DFT results

## 2H-WTe2 (P63/mmc), sheet, 3 layers
rev-vdW-DF2 results
mean distance to the nearest neighbour: 2.736 Å
height between the outermost atoms: 17.85 Å
mean spacing of the layers: 7.106 Å

## HfTaNbC$_{3}$(11-20) slab (P3m1), 6.4 Å thick film
PBEsol results
mean distance to the nearest neighbour: 2.112 Å
distance between the film's outermost nuclei: 4.754 Å
shortest distance between two atoms: 2.051 Å

## VCo2Sn (Fm-3m), (110) surface, 8.4 Å film
PBEsol results
mean distance to the nearest neighbour: 2.386 Å
distance between the film's outermost nuclei: 6.990 Å
shortest distance between two atoms: 2.294 Å

## ScGaN2 (P3m1), (11-20) surface, 10.1 Å film
r2SCAN results
mean distance to the nearest neighbour: 1.951 Å
distance between the film's outermost nuclei: 8.680 Å
shortest distance between two atoms: 1.859 Å

## silicon carbide (SiC) (P6$_{3}$/mmc), (10-10) surface plane, 4.9 Å thick film
PBEsol results
mean distance to the nearest neighbour: 1.972 Å
distance between the film's outermost nuclei: 3.876 Å
shortest distance between two atoms: 1.959 Å

## Ga$_{3}$PAs$_{2}$(10-10) slab (P6$_{3}$mc), 3.4 Å thick film
PBEsol results
mean distance to the nearest neighbour: 2.352 Å
distance between the film's outermost nuclei: 2.102 Å
shortest distance between two atoms: 2.292 Å

## Ti2O, (10-11) film, about 11 Å thick, with Ni for the outermost Ti
PBE results
mean distance to the nearest neighbour: 2.061 Å
height between the outermost atoms: 9.607 Å
distance from a replaced site to the nearest atom of the rest of the film: 2.376 Å

## Li9Al4 (P-1), (100) surface, 4.3 Å film
PBE results
mean distance to the nearest neighbour: 2.733 Å
distance between the film's outermost nuclei: 4.259 Å
shortest distance between two atoms: 2.614 Å

## In$_{2}$TeS(100) slab (Pmn2$_{1}$), 8.5 Å thick film
PBE results
mean distance to the nearest neighbour: 2.576 Å
distance between the film's outermost nuclei: 7.473 Å
shortest distance between two atoms: 2.417 Å

## Pb$_{3}$Si$_{2}$C$_{3}$ (P3m1), 2D sheet, 2-layer-thick film
rev-vdW-DF2 results
mean distance to the nearest neighbour: 2.050 Å
height between the outermost atoms: 27.56 Å
mean spacing of the layers: 15.49 Å

## copper (Cu), (0001)-oriented slab, ~13 Å thick, outermost Cu replaced by Rh
PBE results
mean distance to the nearest neighbour: 2.571 Å
height between the outermost atoms: 10.67 Å
distance from a replaced site to the nearest atom of the rest of the film: 2.645 Å

## Al2InGaTeSe3 (Cm), sheet, 4 layers
PBE+D3(BJ) results
mean distance to the nearest neighbour: 2.497 Å
height between the outermost atoms: 29.95 Å
mean spacing of the layers: 8.257 Å

## CoFeTe2 (100) (Imm2, no. 44), 5.9 Å thick
PBEsol results
mean distance to the nearest neighbour: 2.432 Å
distance between the film's outermost nuclei: 4.159 Å
shortest distance between two atoms: 2.327 Å

## niobium (Nb), (110) surface plane, 4.7 Å thick film
PBE results
mean distance to the nearest neighbour: 2.699 Å
distance between the film's outermost nuclei: 2.135 Å
shortest distance between two atoms: 2.699 Å

## CuSnO$_{2}$ (P4mm), 2D sheet, 3-layer-thick film
PBE+D3(BJ) results
mean distance to the nearest neighbour: 2.025 Å
height between the outermost atoms: 10.20 Å
mean spacing of the layers: 4.326 Å

## TeO2, (001) film, about 9 Å thick, with Si for the outermost Te
PBEsol results
mean distance to the nearest neighbour: 1.724 Å
height between the outermost atoms: 6.803 Å
distance from a replaced site to the nearest atom of the rest of the film: 1.612 Å

## Ni$_{2}$MnGa(100) slab (I4/mmm), 5.7 Å thick film
PBE results
mean distance to the nearest neighbour: 2.480 Å
distance between the film's outermost nuclei: 3.995 Å
shortest distance between two atoms: 2.397 Å

## Al3As2Sb (Imm2), (010) surface, 12.5 Å film
PBE results
mean distance to the nearest neighbour: 2.509 Å
distance between the film's outermost nuclei: 10.92 Å
shortest distance between two atoms: 2.474 Å

## W$_{2}$SSe$_{3}$ (C2/m), 2D sheet, 2-layer-thick film
r2SCAN+D3(BJ) results
mean distance to the nearest neighbour: 2.468 Å
height between the outermost atoms: 9.808 Å
mean spacing of the layers: 6.462 Å

## SbPbAsO$_{6}$(11-20) slab (P312), 7.8 Å thick film
r2SCAN results
mean distance to the nearest neighbour: 1.889 Å
distance between the film's outermost nuclei: 7.516 Å
shortest distance between two atoms: 1.691 Å

## FeSi-type osmium monosilicide(001) slab (P2$_{1}$3), 4.7 Å thick film
PBEsol results
mean distance to the nearest neighbour: 2.423 Å
distance between the film's outermost nuclei: 3.377 Å
shortest distance between two atoms: 2.393 Å

## silver (Ag), (111) surface plane, 16.4 Å thick film
PBEsol results
mean distance to the nearest neighbour: 2.862 Å
distance between the film's outermost nuclei: 14.03 Å
shortest distance between two atoms: 2.858 Å

## SnGeSe$_{4}$ (P2/m), 2D sheet, 4-layer-thick film
PBE+D3(BJ) results
mean distance to the nearest neighbour: 2.616 Å
height between the outermost atoms: 20.95 Å
mean spacing of the layers: 5.937 Å

## elpasolite Cs$_{2}$KScCl$_{6}$(110) slab (Fm-3m), 15.7 Å thick film
PBE results
mean distance to the nearest neighbour: 2.781 Å
distance between the film's outermost nuclei: 14.80 Å
shortest distance between two atoms: 2.423 Å

## NbVO5 (Pmn21), (100) surface, 9.3 Å film
PBE results
mean distance to the nearest neighbour: 1.749 Å
distance between the film's outermost nuclei: 8.487 Å
shortest distance between two atoms: 1.601 Å

## Hf$_{3}$ZrSe$_{8}$ (C2/m), 2D sheet, 1 ML
r2SCAN+D3(BJ) results
mean distance to the nearest neighbour: 2.667 Å
height between the outermost atoms: 3.115 Å
lattice constant a: 6.511 Å
lattice constant b: 7.538 Å

## Cd4S2SeTe (Cm), (010) surface, 6.4 Å film
r2SCAN results
mean distance to the nearest neighbour: 2.556 Å
distance between the film's outermost nuclei: 5.065 Å
shortest distance between two atoms: 2.459 Å

## rock-salt lanthanum arsenide(001) slab (Fm-3m), 15.3 Å thick film
PBEsol results
mean distance to the nearest neighbour: 3.011 Å
distance between the film's outermost nuclei: 12.16 Å
shortest distance between two atoms: 2.971 Å

## hexagonal nickel nitride(11-20) slab, 11.5 Å thick film
PBE results
mean distance to the nearest neighbour: 1.859 Å
distance between the film's outermost nuclei: 10.43 Å
shortest distance between two atoms: 1.793 Å

## HfNi$_{2}$Si$_{2}$(100) slab (I4/mmm), 9.3 Å thick film
PBEsol results
mean distance to the nearest neighbour: 2.335 Å
distance between the film's outermost nuclei: 7.836 Å
shortest distance between two atoms: 2.202 Å

## AlCu(11-20) slab (P-6m2), 11.0 Å thick film
PBEsol results
mean distance to the nearest neighbour: 2.484 Å
distance between the film's outermost nuclei: 9.713 Å
shortest distance between two atoms: 2.429 Å

## Ga$_{2}$AlN$_{3}$(11-20) slab (P3m1), 9.5 Å thick film
PBEsol results
mean distance to the nearest neighbour: 1.876 Å
distance between the film's outermost nuclei: 8.028 Å
shortest distance between two atoms: 1.795 Å